DFT results

compound; symmetry; functional; energy of formation [eV per atom]
CuNbSbSi; Cmcm, No. 63; r2SCAN+rVV10; -0.21